First-principles data

Q: What does DFT-r2SCAN give for a (0001) slab of Ca2Ir3Mn (R-3m) (terminated by a half layer of Mn, with Ca beneath)?
A: The surface energy σ is 1.34 J/m2.

Q: What does DFT-r2SCAN give for a (100) slab of Al6Co5Fe (Cmmm) (Al6Co5Fe-terminated, with Al6Co5Fe beneath)?
A: The surface energy σ is 2.35 J/m2.

Task: estimate the DFT-r2SCAN result for a (101) slab of B2CeRu (Pnma) (Ru-terminated, with 2 Ce beneath).
Answer: surface energy σ 1.79 J/m2

Task: estimate the DFT-r2SCAN result for a (011) slab of BT4 (BaTi4O9) (Pmmn) (BaO-terminated, with O beneath).
Answer: surface energy σ 1.02 J/m2

Q: What does r²SCAN+rVV10 give for the (100) surface of CeTeCl (Pnma) (ending in Te over Cl)?
A: The surface energy σ is 0.78 J/m2.

Q: What does DFT-r2SCAN give for a (100) slab of Ni2Sc (Fd-3m) (terminated by a half layer of Sc, with 2 Ni beneath)?
A: The surface energy σ is 2.04 J/m2.

Task: estimate the DFT-r2SCAN result for a (211) slab of C16 FeZr2 (Fe-terminated, with Zr beneath).
Answer: surface energy σ 1.72 J/m2

Task: estimate the DFT-r2SCAN result for a (111) slab of BSc3Sn (Pm-3m) (terminated by a half layer of B, with Sc3Sn beneath).
Answer: surface energy σ 1.92 J/m2

Q: What does r²SCAN+U give for a (010) slab of O4TaW (Cmmm) (O-terminated, with TaWO2 beneath)?
A: The surface energy σ is 0.99 J/m2.

Q: What does DFT-r2SCAN give for a (101) slab of distrontium rhodate (Sr2RhO4) (I4/mmm) (terminated by a half layer of O, with Sr beneath)?
A: The surface energy σ is 1.28 J/m2.

Task: estimate the r²SCAN+rVV10 result for a (101) slab of BeCdTe2 (I-42d) (terminated by a half layer of Te, with Cd beneath).
Answer: surface energy σ 0.56 J/m2

Q: What does DFT-r2SCAN give for the (010) surface of CaPtP (Pmc21) (ending in P over Ca)?
A: The surface energy σ is 1.38 J/m2.

Task: estimate the DFT-r2SCAN result for the (010) surface of VAs (Cmcm) (ending in As over 2 V).
Answer: surface energy σ 1.33 J/m2

Q: What does r²SCAN+rVV10 give for a (110) slab of BeHgTe2 (I-42d) (Te-terminated, with HgBe beneath)?
A: The surface energy σ is 0.39 J/m2.

Q: What does DFT-r2SCAN give for the (001) surface of CoB (Pnma) (ending in CoB over CoB)?
A: The surface energy σ is 3.37 J/m2.

Task: estimate the DFT-r2SCAN result for a (101) slab of Ce5Tl3 (I4/mcm) (Ce-terminated, with Tl beneath).
Answer: surface energy σ 0.83 J/m2